DFT results

monoclinic LaTaO4, temperature: 600 | Boltzmann equation in r2SCAN | average lattice thermal conductivity at 600 K (r2SCAN): 1.84 W m-1 K-1 | minimum principal component of κph(600 K) from the BTE at the r²SCAN level: 1.30 W m-1 K-1 | κL,max/κL,min at 600 K (r2SCAN, BTE): 1.94 | r2SCAN Boltzmann-equation mean phonon linewidth relative to frequency at 600 K: 6.30 % | r2SCAN BTE coherent share of κ_lat at 600 K: 43.00 %
Ba2La2Nd2Mg3HfTa2O18 (P21/c), temperature: 600 | Boltzmann equation in r2SCAN | average lattice thermal conductivity at 600 K (r2SCAN): 1.45 W m-1 K-1 | r2SCAN Boltzmann-equation mean phonon linewidth relative to frequency at 600 K: 7.37 % | r2SCAN BTE coherent share of κ_lat at 600 K: 52.78 %
V2SiO5 (#70), temperature: 600 | Boltzmann equation in r2SCAN (remark: without scattering by spins) | average lattice thermal conductivity at 600 K (r2SCAN): 5.5 W m-1 K-1 | minimum principal component of κph(600 K) from the BTE at the r²SCAN level: 3.19 W m-1 K-1 | κL,max/κL,min at 600 K (r2SCAN, BTE): 2.12
rhombohedral perovskite LaAlO3, temperature: 600 | Boltzmann equation in r2SCAN | average lattice thermal conductivity at 600 K (r2SCAN): 5.5 W m-1 K-1 | minimum principal component of κph(600 K) from the BTE at the r²SCAN level: 5.24 W m-1 K-1 | κL,max/κL,min at 600 K (r2SCAN, BTE): 1.15 | r2SCAN Boltzmann-equation mean phonon linewidth relative to frequency at 600 K: 4.60 % | r2SCAN BTE coherent share of κ_lat at 600 K: 18.00 %